First-principles data

* Rh3Co7 in Amm2, (110) surface, 3.9 Å film: PBEsol surface energy 2.69 J/m²